Calculated properties

At the r2SCAN level, monoclinic rubidium lutetium beryllium fluoride RbLuBeF₆ (P2₁/m, No. 11) (at 300 K) shows a median mean free path of heat carriers of 22 nm, a median phonon group velocity (heat-carrying modes) of 2.3 km s⁻¹ and a τ_median of heat-conducting phonons of 8.1 ps.
According to r²SCAN+rVV10, orthorhombic barium iron selenide BaFe₂Se₃ (Pmc2₁, No. 26) (at 300 K) has a median vg (heat carriers, highest-κ direction) of 1.1 km s⁻¹ and a median phonon scattering time for heat-carrying modes in the direction of best heat conduction of 2.0 ps.
At the HSE06+SOC level, electrons in InSiP3 (Pnma) shows a thermoelectric power at 300 K and a carrier density of 1e+18 cm⁻³ of -466 μV K⁻¹, a thermoelectric power at 300 K and a carrier density of 1e+19 cm⁻³ of -275 μV K⁻¹, a thermoelectric power at 300 K and a carrier density of 1e+20 cm⁻³ of -128 μV K⁻¹ and a thermoelectric power at 300 K and a carrier density of 1e+21 cm⁻³ of -39 μV K⁻¹.
According to r2SCAN, trigonal Ag₃Mg₂SbO₆ (P3₁12, No. 151) has a highest thickness-shear piezoelectric coupling K² of 0.0 %, a maximum effective transverse piezoelectric coefficient e31,f of 0.00 C/m2 and an energy-harvesting figure of merit FOM_max of 0 GPa.
According to r2SCAN, orthorhombic lanthanum copper aluminum sulfide La₂CuAlS₅ (Cmc2₁, No. 36) has a highest polar longitudinal optical phonon frequency of 443 cm-1.
According to r²SCAN and r²SCAN+rVV10, AgP3Se6 (C2) (remark: signs depend on the cell's orientation) has an electrooptic constant r22 of -21.4 pm/V, an electrooptic constant r41 of -18.8 pm/V, an electrooptic constant r61 of -10.5 pm/V, an electrooptic constant r52 of -2.43 pm/V, an electrooptic constant r43 of 1.59 pm/V and an electrooptic constant r32 of 1.03 pm/V.
At the HSE06+SOC level, electrons in HgSnS (P3m1) shows a thermoelectric power at 300 K and a carrier density of 1e+18 cm⁻³ of -461 μV K⁻¹, a thermoelectric power at 300 K and a carrier density of 1e+19 cm⁻³ of -267 μV K⁻¹, a thermoelectric power at 300 K and a carrier density of 1e+20 cm⁻³ of -102 μV K⁻¹ and a thermoelectric power at 300 K and a carrier density of 1e+21 cm⁻³ of -33 μV K⁻¹.
At the r2SCAN level, monoclinic Y₂WO₆ (at 600 K) shows a median mean free path of heat carriers of 18 nm, a median phonon group velocity (heat-carrying modes) of 3.1 km s⁻¹ and a τ_median of heat-conducting phonons of 4.9 ps.
At the r2SCAN level, rock-salt YP shows a ρ(300 K) of 38 μΩ-cm.
At the r²SCAN+rVV10 level, cubic Hg₃Te₂Cl₂ (I2₁3, No. 199) shows a mean vibrational wavenumber of the Hg sublattice of 63 cm-1, a mean vibrational wavenumber of the Te sublattice of 116 cm-1 and a mean vibrational wavenumber of the Cl sublattice of 109 cm-1.
According to r²SCAN+rVV10, rhombohedral strontium magnesium selenide SrMgSe₂ (R3̄m, No. 166) has an rms atomic displacement of strontium per Cartesian direction at 298 K of 0.095 angstrom, an rms atomic displacement of magnesium per Cartesian direction at 298 K of 0.115 angstrom and an rms atomic displacement of selenium per Cartesian direction at 298 K of 0.092 angstrom.
At the r2SCAN level, Ba2AgF8 (Immm) shows a mean vibrational wavenumber of the Ag sublattice of 196 cm-1, a mean vibrational wavenumber of the Ba sublattice of 102 cm-1 and a mean vibrational wavenumber of the F sublattice of 249 cm-1.
At the r²SCAN and r²SCAN+rVV10 level, tetragonal AgIn₂PSe₂ (I4̄m2, No. 119) shows a static relative permittivity of 12.
According to r²SCAN+rVV10, tetragonal SrUP₂S₈ (P4₂/mbc, No. 135) (at 600 K) has a frequency at 50% cumulative lattice thermal conductivity of 30 cm-1 and a frequency at 90% cumulative lattice thermal conductivity of 62 cm-1.
At the r²SCAN+rVV10 level, trigonal intermetallic Sr₂CaBi₂ (P3̄m1, No. 164) (at 300 K) shows a third-order anharmonic force in classically sampled thermal configurations as a percent of the harmonic force of 20, a 4ph percentage of the scattering rate of heat-carrying modes of 10 and a percentage contribution of tunneling to thermal conductivity of 8.
According to PBEsol+SOC, SrMg2Au (Cmcm) has a maximum phonon energy of 30 meV.